Simulation summary

Calculations on La4Cr4SeS in C2/m with r²SCAN (remark: not the ground state; doubtful) yield a mean bond length between the Cr site and its 3 nearest neighbours of 2.271 Å.